DFT results

With r²SCAN-D4//PBE0-D3(BJ), we obtain for the gas-phase reaction BH2(NEt2) → BH2(NHEt) + C2H4 (remark: not checked against measurements) a ΔH^‡(298 K), single step of 336.4 kJ/mol.

Calculations on the isolated neutral Ar–Ga diatomic system (energetically most favorable electronic state identified) with scalar-relativistic r²SCAN yield an energy of the HOMO with the atoms 0.2 Å apart of -4.08 eV, an energy of the HOMO with the atoms 0.25 Å apart of -4.43 eV, an energy of the HOMO with the atoms 0.3 Å apart of -4.41 eV, an energy of the HOMO with the atoms 0.35 Å apart of -4.97 eV, an energy of the HOMO with the atoms 0.4 Å apart of -4.19 eV and an energy of the HOMO with the atoms 0.45 Å apart of -3.18 eV.

With HSE06, we obtain for a molecule of O2 occupying an interstice in an amorphous oxide of In and Ga in the atomic ratio 1:2 (site next to a void, relaxing at q = 0 to triplet O2 with no O–metal bonds, Fermi level at the CBM, referenced to gas-phase O2) (remark: a learned potential made the glass; not checked against measurements, and a related check on crystals missed; without dispersion; one site in one model; includes a lasting rearrangement of the glass) an energy required to form the defect in charge state -2 of 0.33 eV.

With r²SCAN+rVV10 on rev-vdW-DF2 geometries, we obtain for an ordered monolayer of the thiol C2H6S (R-SH → RS* + ½ H2, R = ethyl) on clean Ru(0001) (remark: this kind of calculation missed its lab check) a molecular areal density of lowest energy per molecule (candidates 3.97, 4.54 and 5.29) of 4.54 molecules/nm².

With r2SCAN, we obtain for a Zn atom (bonded to 4 O; 2.89 Å from the defect) at interstitial H (charge -1; as a hydroxyl; nearest metals Zn at 2.3 Å, In at 2.6 Å, In at 2.7 Å, In at 2.8 Å and Ga at 2.9 Å) in low-density non-crystalline InGaZnO4 (mass density 4.75 g/cm³) (remark: such values missed their lab check; a learned potential made the glass; metals trap two of the electrons, and in HSE06 such forms are almost never as stable as charge +1; includes a lasting rearrangement of the glass) a ⁶⁷Zn NQCC (C_Q) of -18.3 MHz and an asymmetry ηQ of the quadrupole coupling tensor of 0.52.

With HSE06 on r²SCAN geometries, we obtain for an In atom (neighbours O at 2.01, 2.11, 2.12, 2.14 and 2.21 Å; nearest metal In at 3.15 Å; 5.15 Å from the defect) at an O vacancy (charge +1; the missing O was bonded to 1 In and 2 Zn; nearest metals Zn at 1.8 Å, In at 2.0 Å, Zn at 2.3 Å, In at 3.1 Å and In at 3.6 Å) in amorphous ternary oxide containing indium and zinc in a mole ratio of 5 to 1 (remark: a learned potential made the glass; it may ionize in a larger cell; this form is never the stable one in HSE06) a spin-up minus spin-down s-electron count in the atomic PAW sphere of 0.002 electrons, a p-projected spin density integrated over the atomic PAW sphere of 0.002 electrons and a local d spin magnetization in the PAW sphere of 0.001 electrons.

Calculations on loss of one Cl atom from adsorbed MoCl4 to the surface, forming MoCl3* and Cl*, on Si-terminated Mo3Si(110) with rev-vdW-DF2 (remark: it probably has a faster way to split) yield a Mo-Cl bond length in the transition state (breaking bond) of 2.88 Å, an absolute value of the transition-state imaginary frequency, frozen slab of 43 cm-1, a net Bader charge on the adsorbate in the activated complex of -1.46 e and a zero-point energy correction to the forward activation energy of -0.01 eV.

Calculations on a single Ru adatom on Au-substituted Cu(100) (Au in 1/4 of the top layer) with r²SCAN+rVV10 (remark: not checked against measurements; the adatom is metastable, as it's lower once it enters or rearranges the surface; the added element's arrangement is assumed) yield a lowest hopping diffusion barrier of 0.596 eV and an exchange diffusion barrier with a surface atom of 0.466 eV.

With rev-vdW-DF2, we obtain for the surface reaction SiClOCH(CH2N(CH3)2)(CH3)(ads) → SiOCH(CH2N(CH3)2)(CH3)(ads) + Cl(ads) on NiSi(111) (Ni/Si termination) (remark: this method missed its lab check) a forward barrier Ea,fwd, referenced to the adsorbed reactant of 0.46 eV.

With PBEsol on HSE06 geometries, we obtain for N on Al's site in wurtzite AlN (P63mc) (charge +3, spin 1/2, about Cs symmetry, nucleus: N with 3 Al at 1.88 to 1.91 Å, with the most spin) a ¹⁴N Fermi contact hyperfine constant of 17.4 MHz, a ¹⁴N anisotropic hyperfine constant b (A∥ = a + 2b) of 32.8 MHz, a ¹⁴N NQCC of 5.08 MHz and a Voronoi spin population of the atom of 0.734 electrons.

Calculations on Hf2Ni3Si4 (Cmce) (r2SCAN structure, axes a < c < b) with r²SCAN + Boltzmann transport with a constant mean free path (remark: this method missed its lab check; a component's sign depends on the scattering that is assumed; so anisotropic that a polycrystal's value can lie far from the mean) yield an ordinary Hall effect (OHE) coefficient in a weak a-axis magnetic field at 295 K (negative for electrons) of 8.21 ×10⁻¹⁰ m³/C, a normal Hall coefficient at 295 K (low field along b, negative for n-type conduction) of 2.20 ×10⁻¹⁰ m³/C, a 295 K low-field ordinary Hall coefficient (B along c, electrons negative, holes positive) of -1.51 ×10⁻¹⁰ m³/C and a low-field ordinary Hall constant at 295 K, averaged over field directions (positive if hole-like) of 2.97 ×10⁻¹⁰ m³/C.

Calculations on the gas-phase reaction HfCp2Cl2 + H2O → HfCpCl2(OH) + CpH with transition-state theory on CCSD(T)//PBE0-D3(BJ) (remark: not checked against measurements; the barrier from the reactants' complex may be much higher) yield a log10 k_eff (s⁻¹) per molecule at 100 Pa co-reactant pressure and 200 °C of -7.4, a log10 k_eff (s⁻¹) per molecule at 100 Pa co-reactant pressure and 300 °C of -5.6 and a log10 k_eff (s⁻¹) per molecule at 100 Pa co-reactant pressure and 400 °C of -4.4.

Calculations on the fourth intermediate in the aqueous cleavage of the Si-O bond of SiF3-OSi(OH)3 (a cluster model of SiO2) by HO2⁻ (keeping its O-O bond) (3 further explicit waters, etchant at 1 mol/L, associative path; at this point: adduct) with ωB97M-V/SMD//B3LYP-D4 yield a Si-O Wiberg bond order (bond to the leaving group) of 0.46, an IAO net charge q(Si) of the central atom of 1.92 e and a partial charge on the leaving oxygen from intrinsic atomic orbital analysis of -0.97 e.

Calculations on wurtzite Al0.67Sc0.33N containing 12.5 at.% gadolinium relative to total cations (stress-free, Al26Sc16Gd6N48 SQS supercell, one configuration) with r²SCAN+rVV10 yield a theoretical density of 4.247 g/cc, an effective polar phonon wavenumber perpendicular to c of 558 cm-1 and an effective frequency of polar phonons polarized along c of 439 cm-1.

With CCSD(T)//ωB97X-D3(BJ), we obtain for the gas-phase dissociative ionization e⁻ + B(iPr)Cl2 → B(iPr)Cl + Cl⁺ + 2 e⁻ (remark: not checked against measurements) a thermochemical reaction threshold ΔE(0 K) of 18.10 eV.

With CCSD(T)//ωB97X-D3(BJ), we obtain for the gas-phase dissociative electron attachment e⁻ + AuMe(CO) → Au(CO)⁻ + CH3 (remark: not checked against measurements) a thermochemical reaction threshold ΔE(0 K) of 1.66 eV.

With HSE06, we obtain for V_O in TiN(001)/a-Al2O3/TiN(001) with 5.2 additional O/nm² (within the amorphous Al2O3 layer, d = 5.9 Å from the electrode's outermost plane, interface 1, 3 Al neighbours, 8.6×10¹³ cm^-2) (remark: one site in one model) a charge state at the electrode Fermi level of 2 e, a defect-induced gain in Bader electrons of the electrode of 0.69 and a shortest Al-Al distance across the vacancy of 4.18 Å.

With RPBE//rev-vdW-DF2, we obtain for Mo(CO)2 adsorbed on Mo(110) precovered with 8.9 CO per nm² (1.12 nm² cell) (remark: the same calculation in rev-vdW-DF2 missed its lab check on clean surfaces; an adsorbed state may be short-lived) an E_f (vs. Mo(s), CH4(g), H2O(g), H2(g)) of 4.86 eV and an adsorption energy relative to that on the clean surface (positive = destabilized) of 1.84 eV.

With HSE06 on r²SCAN+rVV10 geometries, we obtain for an unsupported 8-cation-layer (011) slab cleaved from ferroelectric o-ZrO2 (Pca21) (polarization along c, NH substituted for O on both surfaces, 3 per surface per 38 Å² cell) (remark: not checked against measurements) an energy of the parent bulk crystal relative to the bulk monoclinic (P21/c) phase of 62.7 meV per cation.

With r²SCAN-D4/SMD//B3LYP-D4, we obtain for water-induced Ge–Sn bond scission in aqueous GeF3-SnH3 (a molecular model of GeSn) (model with 3 extra explicit waters, reacting associatively in pure water) (remark: this method missed its lab check) a Gibbs free energy of the reactant complex relative to the separated reactants at 25 °C of 22.9 kJ/mol, a G(first intermediate, adduct) − G(separated reactants) at 25 °C of 32.3 kJ/mol, a Gibbs free energy ΔG at 25 °C of the second transition state, involving cleavage of the Ge–Sn bond and 2 hydrogen transfers, referenced to infinitely separated reactants of 139.8 kJ/mol, a relative Gibbs energy ΔG of INT2 (bond cleaved, incoming group bound to the central atom, 25 °C, separated reactants as zero) of 132.3 kJ/mol, a G(TS3, H transfer) − G(isolated reactants) at 25 °C of 139.5 kJ/mol and a free energy of the product complex with respect to the isolated reactants at 25 °C of 27.0 kJ/mol.

Calculations on SiHCl3 adsorbed on the clean TiN(100) surface (coverage 0.86 per nm², reacted: split into SiHCl2 (on Ti) and Cl (on Ti), 1 Si-Cl bond opened) with r²SCAN+rVV10 (remark: this method missed its lab check; other products may be lower) yield an energy change on reactive adsorption of the gas-phase molecule (negative if exothermic) of -2.50 eV.

Calculations on Heusler AlZrNi2 with LAK (remark: not checked against measurements; the lattice has imaginary phonons at 295 K in one or more functionals) yield a Sharvin conductance per unit area through the (001) plane of 0.685 ×10¹⁵ S/m², a Sharvin conductance per unit area through the (110) plane of 0.767 ×10¹⁵ S/m², a Sharvin conductance per unit area through the (111) plane of 0.827 ×10¹⁵ S/m² and a mean ballistic G/A, averaged over all planes of 0.771 ×10¹⁵ S/m².

Calculations on MoO2Cl2 adsorbed on a full inhibitor layer of CF3C2H4SH (bound by CF3C2H4SH + NH2* → C3H4SF3* + NH3; 3.4 per nm²) on amorphous Si3N4 with 4.3 NH2 and 4.3 NH per nm² (1.16 nm² cell) with transition-state theory on r²SCAN+rVV10 (remark: not checked against measurements; one patch of a glass that a learned potential made; the slab has a lower form; with estimated vibrations) yield a lg(k_des/s⁻¹), molecular desorption, T = 250 °C of 12.4.

With ωB97M-V//ωB97X-D3(BJ), we obtain for the gas-phase dissociation InMe(vinyl) → In(vinyl) + CH3 (remark: not checked against measurements) a bond dissociation energy D_0 of 1.10 eV.